fluorinated monoclinic HfO2(-111), with 18.3 F per nm², reaction Hf(acac)* + F* + Hacac(g) → Hf(acac)2* + HF(g) at a top Hf atom (originally bonded to already come out onto the surface, 6.3 Å from its site, and has 6 F), in a rebuilt form of the surface, 1.31 nm² cell
functional: RPBE//r2SCAN+rVV10
remark: not checked against measurements; the surface has many rebuilt forms, and lower ones may exist; the surface is metastable, as it has a lower form
ΔE$_{uptake}$ of the ligand: 0.27 eV

bare monoclinic HfO2(-111), reaction Hf* + Hdmae(g) → Hf(dmae)* + H* (on O) (dmae = 2-dimethylaminoethoxide) at a top Hf atom (originally bonded to 6 O), 1.31 nm² cell
functional: RPBE//r2SCAN+rVV10
remark: not checked against measurements
ΔE$_{uptake}$ of the ligand: -0.77 eV